According to r2SCAN, the point defect Nb_V in hexagonal ScV2B6 [P6/mmm] (1 in 12) has a lattice constant a of 5.250 Å, a lattice constant c of 3.202 Å, a mean distance from the doped site to its 12 nearest neighbours of 2.398 Å and a change in volume per atom of 1.062 %. At the r2SCAN level, AcYTl2Se4 [P2/m] shows a lattice constant a of 7.584 Å, a lattice constant b of 4.366 Å and a lattice constant c of 8.107 Å. According to r2SCAN+D3(BJ), N substituting for S in ZrSn2SSe5 [Cm] (25% N) has a lattice constant a of 13.80 Å, a lattice constant b of 3.769 Å, a lattice constant c of 9.087 Å, a mean distance from the doped site to its 3 nearest neighbours of 2.098 Å and a change in volume per atom of -2.071 %. According to r2SCAN, the point defect Ta_Zr in tetragonal Ba2ZrTiO6 [P4mm] (1 in 4) has a lattice constant a of 5.764 Å, a lattice constant c of 4.148 Å, a mean distance from the doped site to its 6 nearest neighbours of 2.008 Å and a change in volume per atom of -1.215 %. At the r2SCAN level, the point defect Ge_Mo in cubic BaMoO3 (14.3% Ge) shows a lattice constant a of 4.022 Å, a mean distance from the doped site to its 6 nearest neighbours of 1.933 Å and a change in volume per atom of -1.197 %. According to r2SCAN, cubic NbPtCu4 [F-43m] has a lattice constant a of 6.759 Å, a density of 11.66 g/cm³, a mean distance to the nearest neighbour of 2.525 Å and a mean distance from Cu to its 6 nearest neighbours of 2.390 Å. At the PBEsol level, tetragonal MoCo8 [I4/mmm] shows a lattice constant a of 7.433 Å, a lattice constant c of 3.497 Å, a density of 9.751 g/cm³, a mean distance to the nearest neighbour of 2.426 Å and a shortest distance between two atoms of 2.415 Å. According to r2SCAN, the point defect S_N (site 1 of 2) in hexagonal Ta3CN2 [P-6m2] (1 in 16) has a lattice constant a of 2.987 Å, a lattice constant c of 17.38 Å, a mean distance from the doped site to its 6 nearest neighbours of 2.360 Å and a change in volume per atom of 1.810 %. According to PBEsol, the point defect Sb_Sn (5-fold site) in orthorhombic Ba2Pd4AuSn3 [C222] (1 in 9) has a lattice constant a of 6.452 Å, a lattice constant b of 6.612 Å, a lattice constant c of 10.88 Å, a mean distance from the doped site to its 5 nearest neighbours of 2.660 Å and a change in volume per atom of -0.372 %. According to r2SCAN, tetragonal MgCd6ZnSe8 [P-42m] has a lattice constant a of 6.049 Å and a lattice constant c of 12.10 Å. According to r2SCAN, hexagonal Zr2V3Ir [P6_3/mmc] has a lattice constant a of 5.189 Å, a lattice constant c of 8.503 Å, a density of 8.836 g/cm³, a mean distance to the nearest neighbour of 2.711 Å and a mean distance from V to its 6 nearest neighbours of 2.602 Å. At the r2SCAN level, the point defect Pb_Ga (next to 1 N) in trigonal Ga7AlN5As3 [P3m1] (1 in 14) shows a lattice constant a of 7.088 Å, a lattice constant c of 5.733 Å, a mean distance from the doped site to its nearest neighbour of 2.215 Å and a change in volume per atom of 3.423 %. According to r2SCAN, monoclinic BaAgInP2 [C2/m] has a lattice constant a of 13.32 Å, a lattice constant b of 4.334 Å and a lattice constant c of 9.336 Å. At the HSE06 level, orthorhombic gallium tantalate [Pnc2] shows a lattice constant a of 4.936 Å, a lattice constant b of 4.634 Å, a lattice constant c of 5.574 Å, a density of 8.197 g/cm³, a mean distance to the nearest neighbour of 1.926 Å and a shortest distance between two atoms of 1.898 Å. According to HSE06, Ga substituting for Si in Bi2SiO5 [Cmc21] (1 in 4) has a lattice constant a of 15.38 Å, a lattice constant b of 5.538 Å, a lattice constant c of 5.466 Å, a mean distance from the doped site to its 4 nearest neighbours of 1.834 Å and a change in volume per atom of 3.291 %. At the r2SCAN level, As substituting for Ge in Fe3Sn2Ge [P6/mmm] (1 in 6) (remark: not the ground state) shows a lattice constant a of 5.126 Å, a lattice constant c of 4.582 Å, a mean distance from the doped site to its 6 nearest neighbours of 2.569 Å and a change in volume per atom of 0.478 %. According to r2SCAN, monoclinic KV5S8 [C2/m] has a lattice constant a of 17.95 Å, a lattice constant b of 3.469 Å and a lattice constant c of 8.545 Å. According to r2SCAN, the point defect Si_B (site 3 of 4) in trigonal Ga2B4As3Sb3 [P3m1] (1 in 12) has a lattice constant a of 3.800 Å, a lattice constant c of 18.65 Å, a mean distance from the doped site to its 4 nearest neighbours of 2.541 Å and a change in volume per atom of 2.694 %. At the r2SCAN level, the point defect I_Te in monoclinic Y4GeBi2Te [P2/m] (1 in 4) shows a lattice constant a of 7.574 Å, a lattice constant b of 4.364 Å, a lattice constant c of 7.588 Å, a mean distance from the doped site to its 6 nearest neighbours of 3.198 Å and a change in volume per atom of 0.224 %. At the r2SCAN level, monoclinic CdAl4As4S [Cm] shows a lattice constant a of 6.974 Å, a lattice constant b of 4.029 Å, a lattice constant c of 16.72 Å, a density of 3.942 g/cm³, a mean distance to the nearest neighbour of 2.432 Å and a mean distance from As to its 4 nearest neighbours of 2.468 Å. At the r2SCAN level, Fe substituting for Ga (site 4 of 4) in InGa4Al3As8 [Pm] (1 in 16) shows a lattice constant a of 7.011 Å, a lattice constant b of 4.047 Å, a lattice constant c of 13.43 Å, a mean distance from the doped site to its 4 nearest neighbours of 2.451 Å and a change in volume per atom of -0.044 %. According to r2SCAN, the point defect Ag_Pt in tetragonal Cs3PtH5 [P4/mbm] (1 in 4) has a lattice constant a of 8.134 Å, a lattice constant c of 6.360 Å, a mean distance from the doped site to its 4 nearest neighbours of 1.773 Å and a change in volume per atom of 1.464 %. According to r2SCAN, Ni substituting for Rh in Ca2Rh3Pt [R-3m] (1 in 12) has a lattice constant a of 5.285 Å, a lattice constant c of 13.16 Å, a mean distance from the doped site to its 6 nearest neighbours of 2.604 Å and a change in volume per atom of -0.910 %. According to r2SCAN, cubic Cs2SrCdCl6 [Fm-3m] has a lattice constant a of 10.91 Å.